Calculated properties

rev-vdW-DF2 gives the band of the W-C stretch of C bonded to O and W (2 modes per cell) at the reacting site before the step W(CO)5* → W(CO)4* + CO* (earlier: W(CO)6 dissociates at its bond to CO) on clean Ru(0001) (simulation cell of 1.0 nm²) (remark: such values missed their lab check in r2SCAN+rVV10) an intensity-weighted average harmonic wavenumber of 391 cm⁻¹.
PBEsol at r²SCAN's lattice predicts that N on O's site next to Si on Y's site in cubic Y2O3 [Ia-3] (charge +4, C1 symmetry, local vibrational mode: the 3rd highest of 6) (remark: its lab check passed, but had no case like this) has a vibrational frequency in the harmonic approximation of 844 cm⁻¹.
DFT (r2SCAN) gives Cl substituting for Ir at the Σ3 (112)[1-10] symmetric tilt grain boundary in IrAl with the CsCl structure (substituting on the most compressed Ir site, one solute atom per 0.88 nm²) (remark: not checked against measurements) a segregation energy E_seg (zero: solute substituting in bulk IrAl, negative: bound) of -0.35 eV.
hybrid DFT (HSE06) predicts that the H–Ti complex (Hᵢ–Ti_{Si}) in beta-Si₃N₄ (most favourable atomic arrangement for each defect charge) (remark: not checked against measurements) has a (0/+) level relative to the valence band maximum of 2.76 eV, a linear pressure coefficient of ε(+1/0) − E_VBM of 10 meV/GPa and a pressure coefficient of the energy separation from the (+1/0) level up to the CBM of 4 meV/GPa.